Task: estimate the r²SCAN result for AlPtTa6 (Pm-3, no. 200).
Answer: E_form -0.33 eV/atom

Q: What does r2SCAN+U give for Ta2V4O9 (P-3c1)?
A: The E_form is -2.69 eV/atom.

Q: What does r2SCAN+rVV10 give for NbTlSe3 (Cmc21, no. 36)?
A: The E_form is -0.72 eV/atom.

Q: What does r2SCAN+rVV10 give for Zr2Te3 (R-3, no. 148)?
A: The E_form is -1.08 eV/atom.

Task: estimate the r2SCANh result for GaCuSi2AsP3 (P1, no. 1).
Answer: E_form -0.33 eV/atom

Q: What does r2SCAN+rVV10 give for HfCaN2 (R-3m, no. 166)?
A: The E_form is -1.89 eV/atom.

Q: What does r²SCAN give for SnHf2O6 (Pbcn, no. 60)?
A: The E_form is -3.13 eV/atom.

Task: estimate the r²SCAN result for CdSr4Si7 (P-6m2, no. 187).
Answer: E_form -0.40 eV/atom

Q: What does r²SCAN give for SnCu3PdLu (R3m, no. 160)?
A: The E_form is -0.43 eV/atom.

Task: estimate the r²SCAN result for HfTi3N4 (Pm-3m).
Answer: E_form -1.90 eV/atom

Q: What does r²SCAN give for Pb2Tl2O3 (C2/c, no. 15)?
A: The E_form is -0.97 eV/atom.

Q: What does r2SCAN+U+rVV10 give for CuLiO2 (P21/c, no. 14)?
A: The E_form is -1.26 eV/atom.

Experimentally, Hg2K (Imma) has a formation enthalpy of -20 kcal/mol (298 K).
Task: estimate the r²SCAN result for Hg2K (P6/mmm, no. 191).
Answer: E_form -0.28 eV/atom

Q: What does r²SCAN give for WAl6Ba4O16 (I-4m2, no. 119)?
A: The E_form is -3.23 eV/atom.

Q: What does r²SCAN give for Bi3Y5O12 (I213, no. 199)?
A: The E_form is -2.86 eV/atom.

Task: estimate the r²SCAN result for CaTlF3 (R3c, no. 161).
Answer: E_form -3.27 eV/atom

Task: estimate the r2SCAN+U result for CuDy2KO4 (P2/m, no. 10).
Answer: E_form -2.85 eV/atom

Q: What does r²SCAN give for In7Tl6KS14 (R-3, no. 148)?
A: The E_form is -0.76 eV/atom.

Task: estimate the r2SCAN+rVV10 result for TmCuTe2 (P3m1).
Answer: E_form -1.01 eV/atom

Task: estimate the HSE06 result for WCrO4 (P-1, no. 2).
Answer: E_form -2.15 eV/atom

Q: What does HSE06 give for ZnNaAs (P4/nmm, no. 129)?
A: The E_form is -0.51 eV/atom.

Task: estimate the r²SCAN result for antiperovskite AlSc3C (Pm-3m, no. 221).
Answer: E_form -0.69 eV/atom

Q: What does r2SCAN+rVV10 give for ZnBi3PbLi3Cl16 (P2, no. 3)?
A: The E_form is -1.47 eV/atom.

Experimentally, Cu2Te (hexagonal, P6/mmm) has a formation enthalpy of -41.8 kJ/mol, or -0.144 eV/atom (298 K).
Task: estimate the r2SCAN+D4 result for cubic dicopper telluride.
Answer: E_form 0.11 eV/atom